Calculated properties

Formula	Symmetry	System	Functional	Remark	Result
amorphous GaZnO_x (Ga/Zn = 5/1)	-	O atom (of those within 4 Å) whose 1s level changes most at an O vacancy (charge 0)	LAK on r2SCAN geometries	such values missed their lab check; a learned potential made the glass; some sites include a lasting rearrangement of the glass	absolute value of C_Q(¹⁷O), averaged over 32 sites 4.26 MHz; minimum magnitude of the ¹⁷O quadrupolar coupling constant C_Q over 32 sites 1.39 MHz; largest absolute ¹⁷O quadrupole coupling constant C_Q among 32 sites 5.69 MHz; 1σ width of the distribution of oxygen-17 quadrupolar coupling (C_Q) magnitudes over 32 sites 1.22 MHz; average absolute quadrupolar coupling constant C_Q of O-17, 3 sites bonded to 2 Ga 4.87 MHz; average magnitude of C_Q = e²qQ/h for ¹⁷O over the 14 sites with a bonding environment of 2 Ga and 1 Zn 4.68 MHz
As_2O≡Ga• centre near the interface of Al2O3 on cation-terminated In0.5Ga0.5As(001)	-	0.5 Å into the In0.5Ga0.5As from interface 2, the lower cation-terminated (001) face of In0.5Ga0.5As against Al2O3, total charge 0, reaction: Ga• + H2S → Ga-SH + H	DFT (r2SCAN)	one path at one site in one model; the released atom ends up bonded, not free; not checked against measurements	IS energy referenced to the separated reactants, neutral dangling bond and gas-phase H2S -0.19 eV; energy at the top of the minimum-energy path relative to the unreacted neutral dangling bond and isolated H2S 0.72 eV
amorphous HfO2 with 6.7 F/nm²	-	ligand transfer F* + SiCl3(CH3) → Cl* + SiFCl2(CH3), which hands Cl to a top Hf atom (originally bonded to 5 F and 1 O), 1.19 nm² cell	r2SCAN+rVV10	this method missed its lab check on barriers; one patch of a glass that a learned potential made; the barrier may be largely the molecule's release from another site; the surface is metastable, as it has a lower form	energy barrier from the adsorbed state 0.85 eV; relative energy of the transition state, with the separated reactants as zero 0.07 eV; reverse barrier height referenced to the adsorbed products 0.83 eV; overall barrier including desorption (largest rise from any state to a later one) 0.85 eV
short-circuited capacitor of tetragonal P4mm BaTiO3 (001) between a SrO-terminated SrRuO3(001) bottom electrode and a SrO-terminated SrMoO3(001) top electrode	-	17 cation planes thick, ending in TiO2, cubic perovskite SrRuO3 and cubic perovskite SrMoO3 strained to fit the film, abrupt single-domain model, polarized away from the top interface, reached by spontaneous reversal from the opposite polarity	r2SCAN+rVV10	the same calculation in HSE06 missed its lab check; sensitive to the k-mesh; sensitive to spin; a band edge is near the Fermi level in r2SCAN+rVV10, so carriers may spill into the film	Φn (P pointing away from the interface) 0.37 eV; Φn (P pointing toward the interface) 0.19 eV; hole SBH at the interface on the tail side of the polarization vector 1.85 eV; hole injection barrier at the electrode to which the polarization points 2.04 eV
reaction N2H4* → 2 NH2* on Ru(0001) precovered with 1.3 dmpd per nm²	-	1.59 nm² cell, dmpd: 2,4-dimethylpentadienyl	harmonic transition-state theory on optB88-vdW//rev-vdW-DF2	the same calculation in rev-vdW-DF2 missed its lab check on clean surfaces' barriers	log10 of the rate constant of the forward reaction in s⁻¹ at 200 °C 11.5; log10 of the rate constant of the forward reaction in s⁻¹ at 300 °C 11.9; log10 of the rate constant of the forward reaction in s⁻¹ at 400 °C 12.1; log10 kb (s⁻¹ per site, unit coverages) at 300 °C -4.0
monoclinic HfO2(010) slab contacted on both sides by TiN(001), with a surplus of 7.5 O atoms nm⁻²	-	N atom (bonded to 4 Ti at 1.97 to 2.21 Å; 2.4 Å from the defect's centre; 0.5 Å into the electrode from the electrode's outer plane) at interstitial F (0.6 Å outside the electrode's outer plane) in a stack	LAK ΔSCF on r2SCAN geometries	atoms' shifts narrowly missed their lab check; one small model of the interface; includes a wider rearrangement of the stack; atoms move off their sites	Fermi-level-referenced N 1s binding energy (calibrated with one measured line) 395.44 eV; N 1s core-level shift relative to the mean binding energy inside the defect-free electrode -1.56 eV
the reaction Ni(CH2CHCH2)(Cp)* → Ni(CH2CHCH2)* + (Cp)* on Ni-terminated δ-Ni2Si(100) (axes b < a < c) precovered with 13.4 Si per nm²	-	1.05 nm² cell	rev-vdW-DF2	this method missed its lab check on clean surfaces' barriers; the surface itself rearranges; DFT didn't follow the whole path	energy barrier for the surface reaction from the adsorbed initial state 0.47 eV
alpha-alumina	R-3c, #167	C-vacancy pair (C_Al–Vac_O), net spin 0 μB at charge +1 and 1 μB at charge 0, in a metastable form at charge +1	DFT (r2SCAN)	it has rearranged away from the named sites; one charge is never the lowest (negative U); such energies were too low in their lab check	vertical emission energy for radiative electron capture at charge state +1 2.38 eV; vertical photoionization energy for electron emission from charge state 0 5.75 eV; vertical emission energy for recombination of a valence band hole with the defect in charge state 0 1.40 eV; vertical excitation energy from the VBM to the defect level, initial charge state +1 4.77 eV
ordered Hf0.5Zr0.5O2	Pc, #7	Y dopant on a Zr site (Y_Zr), polar orthorhombic phase, Hf and Zr in alternate (001) planes, charge +1, spin 1, about C1 symmetry, nucleus: O with 2 Zr at 2.07 to 2.15 Å and 1 Hf at 2.16 Å, 2.58 Å from the atom with the most spin	hybrid DFT (HSE06)	a lower, rearranged state exists; the sign means little, as η is near 1	¹⁷O NQCC 1.04 MHz; quadrupole asymmetry parameter 0.99
reconstructed OH-terminated amorphous InGaZnO4 after substitution of OH by F at an areal density of 3.4 nm⁻²	-	recoil ejection of InF from the surface, kick along the outward normal to the group InF as a whole, which has 4 In-O and 1 In-F bonds to the surface and whose In lies 1.99 Å below the highest atom, 1.16 nm² cell at 0 K	DFT (r2SCAN)	a learned potential made the glass	average Bader charge on the bonded O neighbours prior to recoil -1.28 e
zircon-type hafnium silicate	-	F-N pair (F_O–N_O), charge -1, spin 1/2, about Cs symmetry, nucleus: O with 1 Si at 1.65 Å and 2 Hf at 2.08 to 2.25 Å, 1.65 Å from the atom with the most spin, mean of 2 alike	hybrid DFT (HSE06)	this charge is never the stable one	¹⁷O principal hyperfine coupling constant (smallest in magnitude) -26.4 MHz; oxygen-17 hyperfine interaction tensor eigenvalue with the middle absolute value -26.7 MHz; largest-magnitude principal value of the ¹⁷O hyperfine tensor -47.6 MHz; core spin-polarisation contribution to A_iso(¹⁷O) 5.04 MHz
Zr in place of one Ta atom 1.2 Å below the Si-terminated TaSi2(10-12) surface	-	-	r2SCAN+rVV10 on rescaled rev-vdW-DF2 geometries	the same calculation in rev-vdW-DF2 missed its lab check on pure metals	substitutional formation energy E_form (Zr supplied by solid zirconium, Ta removed to solid tantalum) -0.56 eV; E_seg (vs. equivalent site 4.2 Å deep, negative when this site is preferred) -0.57 eV
gas-phase abstraction Sc(acac)3 + OH → Sc(CH3C(O)CHC(CH2)O)(acac)2 + H2O	-	acac: acetylacetonate	r2SCAN-D4//ωB97X-D3(BJ)	the same calculation in ωB97M-V missed its lab check on activation energies	activation enthalpy ΔH‡ at 298 K for the doublet pathway from isolated reactants -44.3 kJ mol⁻¹
the aqueous cleavage of the Si-C bond of Si(OSiH3)2(OH)-CH3 (a cluster model of a low-k organosilicate) by NH2O⁻	-	3 further explicit waters, etchant at 1 mol/L, associative path	ωB97M-V/SMD//B3LYP-D4	this method missed its lab check; the change with temperature is unreliable; B3LYP-D4 and ωB97M-V disagree, so the saddle may be misplaced	Gibbs free energy barrier at 80 °C (largest rise from the reactants or any preceding minimum) 149.2 kJ mol⁻¹; log10 of the Eyring rate constant per bond (s⁻¹) at 80 °C and 1 M etchant -9.2
clean Ti(0001)	-	surface Ti atom (bonded to H and 9 Ti, and to O of the adsorbate; 0.1 Å above the adsorbate-free surface's top heavy atom) beside the adsorbed product of the step H2O → OH* + H* (H2O dissociates at a bond to H), coverage 0.84 per nm²	r2SCAN on r2SCAN+rVV10 geometries	the product may have lower forms	Bader effective charge of titanium in the ground state 0.32 e; q_Bader(Ti) with the core hole (hole charge included) -0.27 e
bare Au(111)	-	ordered monolayer of the thiol C6H5F9S (R-SH → RS* + ½ H2, R = 1H,1H,2H,2H-perfluorohexyl), 3.43 molecules per nm², 1 per cell	rev-vdW-DF2	not checked against measurements; without the herringbone reconstruction	φ (uncoated substrate) 5.47 eV